DFT results

Within r2SCAN meta-GGA, Cl at the S position (3-fold site) in a sheet of ZrS3 (zirconium sulfide) (doped with 16.7% chlorine) is found to have a unit-cell parameter a of 3.620 Å, a b-axis length of 5.167 Å, a thickness d from the bottommost to the topmost atom of 5.887 Å, a mean dopant–nearest-neighbour distance of 2.555 Å and a relative variation of the area per atom of -1.184 %. Within HSE06 hybrid DFT, Te at the Ti position (site 1 of 2) in La4Ti3O12 (lanthanum titanium oxide) [R-3] (1 in every 6 substituted) is found to have a unit-cell parameter a of 5.607 Å, a c lattice constant of 26.45 Å, an avg. dopant–NN distance (6 neighbors) of 2.123 Å and a relative change in volume per atom of 3.382 %.